DFT results

mercuric molybdate (space group I-4); r2SCAN; formation energy per atom -1.43 eV per atom
Gd6Mg2Zn (space group P-62m); PBE; magnetic moment 0.00 μB per atom
F2Mn7O6 (space group P2/m); r2SCAN+U; formation energy per atom -2.07 eV per atom
AsKZn (space group P4/nmm); PBE; formation energy per atom -0.44 eV per atom
Ag7Rb2 (space group P-3m1); r2SCAN; volume 23.6 Å³/atom
bismuth trioxide (space group C2/c); PBE; formation energy per atom -1.15 eV per atom; vs experiment: Bi2O3 (P21/c): formation enthalpy -137.1 kcal/mol (291 K)
FeMnNaO3 (space group P3m1); r2SCAN+U; formation energy per atom -1.81 eV per atom
F24LiMn3Tl9 (space group P4/mmm); r2SCAN+U; formation energy per atom -2.35 eV per atom
Fe2KO4 (space group P-1); r2SCAN+U+rVV10; volume 13.6 Å³/atom
Ca2CoRu3Si4 (space group P-4m2); r2SCAN; formation energy per atom -0.71 eV per atom
CoBrF (space group I212121); a study of an altermagnet's splitting in HSE06 (with r2SCAN+U's k-mesh correction) (remark: from a coarse k-mesh); mean altermagnetic spin-splitting energy calculated with the HSE06 hybrid functional 0.063 eV
O6ReSr2Tc (space group P21/c); r2SCAN; magnetic moment 0.00 μB per atom